{"formula": "Si-Si bond of SiH-Si at a corner of an H-terminated ten-atom silicon cluster (a (111) surface model), oxidized by H2O2 in the presence of HF in water", "case": "microsolvated by 3 additional waters, 1 M etchant with its components preassociated, oxidation in a single step", "xc": "ωB97M-V/SMD//B3LYP-D4", "remark": "this method missed its lab check", "gas-phase electronic part of the Gibbs energy barrier at 25 °C [kJ/mol]": 97.1, "continuum solvation part of the Gibbs energy barrier at 25 °C [kJ/mol]": -10.8, "zero-point part of the Gibbs energy barrier at 25 °C [kJ/mol]": -5.1, "thermal enthalpy part of the Gibbs energy barrier at 25 °C [kJ/mol]": 1.8, "entropic (-TΔS) part of the Gibbs energy barrier at 25 °C [kJ/mol]": 50.2}